{"formula": "Pt4GeSi", "sg": "P-6", "xc": "MACE-MPA-0 (machine-learned potential)", "ΔEf [eV atom⁻¹]": -0.49}
{"formula": "Ba2BiTaO6", "sg": "P4/mmm", "xc": "SevenNet-l3i5 (machine-learned potential)", "ΔEf [eV atom⁻¹]": -2.39}